Calculated properties

* K3Sr (Pm-3m): SCAN ΔEf 0.11 eV atom⁻¹
* SrAl2ZrO6 (P4/mmm), under 8 GPa pressure: MACE-MPA-0 (machine-learned potential) cell volume per atom 9.9 Å^3/atom
* Zn2SSe (P4/mmm): SevenNet-l3i5 (machine-learned potential) c44 40.90 GPa
* Ba2FeTeO6 (Fm-3m): DFT (PBEsol) G_VRH 74.41 GPa, Hill Young's modulus EH 190.3 GPa, c11 216.3 GPa, c12 107.1 GPa, c44 91.53 GPa, max. atomic spin moment ms 3.670 μ_B
* CoNiGeSi (P4mm), on the lattice of PtNiGeSi: rSCAN electronic density of states near the Fermi level (within about 0.2 eV) 0.430 states/eV per atom, Fermi-surface average of vF 2.912 10⁵ m/s, max. atomic spin moment ms 1.093 μ_B
* VZr3SSe7 (P3m1): PBE+D3(BJ) electronic density of states near the Fermi level (within about 0.4 eV) 0.334 states/eV per atom, spin polarisation in the vicinity of the Fermi level 50.42 %, max. atomic spin moment ms 1.239 μ_B
* h-BN (P63/mmc), uniaxial strain ε = +1.2% along [11-20]: B3LYP calculated band gap 5.15 eV [experiment: unstrained BN (hexagonal, P63/mmc): band gap 6.4 eV (approximate)]
* TaCrMo2N4 (P-6m2), uniaxial strain ε = -1.5% along [11-20]: DFT (PBEsol) ⟨ε⊥⟩ 0.344 %
* NaPb3 (Pm-3m): rSCAN (remark: doubtful) Fermi-surface average of vF 6.268 10⁵ m/s
* GdNi5 (P6/mmm): r2SCAN+rVV10 electronic density of states near the Fermi level (within about 0.2 eV) 0.727 states/eV per atom, spin polarisation in the vicinity of the Fermi level -46.99 %
* CdHg4S5 (I-4m2): Stillinger-Weber (force field) cell volume per atom 25.1 Å^3/atom
* SnZnO2, two-dimensional structure: HSE06@PBE (remark: doubtful) electron affinity 5.00 eV
* HfNi3 (R-3m): DFT (PBEsol) cell volume per atom 12.4 Å^3/atom
* NbTaCSi (R3m), under 10 GPa pressure: r2SCAN meta-GGA lattice parameter a 3.118 Å, c-axis lattice parameter 19.25 Å, density 9.652 g/cm3, mean NN distance 2.290 Å, min. Nb–1NN distance 2.165 Å, distance from niobium to the furthest atom in its first coordination sphere 2.165 Å
* Sc2InGa2N5 (R-3m): PET-MAD-S 1.6 (machine-learned potential) incompressibility 218 GPa
* hexagonal diamond Si: HSE06 hybrid DFT calculated minimum direct band gap 1.734 eV [experiment: Si (phase not stated): smallest direct gap 3.4 eV (4.2 K, at the Γ point)]